Simulation summary

Task: estimate the r2SCAN result for CdHgTe2 (P-4m2).
Answer: heat of formation -0.4 eV per atom

Q: What does r2SCAN give for As2GaIn2N (P3m1) (remark: doubtful: it includes the strain energy of another functional's geometry)?
A: The heat of formation is -0.2 eV per atom.

Experimentally, GeSe (Pnma) has a formation enthalpy of -50.3 kJ/mol (298.15 K, fluorine combustion calorimetry).
Q: What does LDA give for germanium(II) selenide (Ibam) (remark: doubtful: it includes the strain energy of another functional's geometry)?
A: The heat of formation is -0.1 eV per atom.

Task: estimate the r2SCAN result for K5LiS3 (P-62m).
Answer: heat of formation -1.2 eV per atom

Task: estimate the r2SCAN result for SnSi4Ge5 (I-4).
Answer: heat of formation 0.0 eV per atom

Q: What does PBE+D3(BJ) give for Cd5HgS6 (Cm) (remark: doubtful: it includes the strain energy of another functional's geometry)?
A: The heat of formation is -0.6 eV per atom.

Q: What does PW91 give for CuHf (R-3m) (remark: doubtful: it includes the strain energy of another functional's geometry)?
A: The heat of formation is 0.1 eV per atom.

Task: estimate the LDA result for vanadium-gallium (P63/mmc) (remark: doubtful: it includes the strain energy of another functional's geometry).
Answer: heat of formation -0.1 eV per atom